First-principles data

Co1 Cr6 Nb2 Ni1 Ti2 in P2/m
functional: HSEsol
DOS within ~0.4 eV of E<sub>F</sub>: 0.803 states/eV per atom

HfNi6Ge6 in P6/mmm, +1.5% biaxial strain in the (0001) plane, other dimensions held
functional: HSE12s+SOC
DOS within ~0.4 eV of E<sub>F</sub>: 0.409 states/eV per atom

FeB-type manganese monoboride in Pnma
functional: PBEsol
DOS within ~0.4 eV of E<sub>F</sub>: 0.701 states/eV per atom

Nb16CuPt in Cmmm, +2.4% biaxial strain in the (010) plane
functional: HISS+SOC
DOS within ~0.4 eV of E<sub>F</sub>: 0.779 states/eV per atom

Cu1 O3 Sn2 in P4mm, +1.5% uniaxial strain along [110]
functional: OFR2
DOS within ~0.4 eV of E<sub>F</sub>: 0.275 states/eV per atom

Ir1 Mn2 O4 in Imma, Imma order with 62% unlike pairs
functional: LDA
remark: not the ground state
DOS within ~0.4 eV of E<sub>F</sub>: 0.635 states/eV per atom
spin polarisation of the electronic states near the Fermi level: -31.97 %
maximum spin magnetic moment on a single atom: 4.176 Bohr magnetons

TaMoSi2C4 in P3m1, P3m1 order with 10% unlike pairs
functional: HSE06
DOS within ~0.4 eV of E<sub>F</sub>: 0.240 states/eV per atom

C3 Mo1 Ta1 Ti2 in P-1
functional: PBEsol
DOS within ~0.4 eV of E<sub>F</sub>: 0.427 states/eV per atom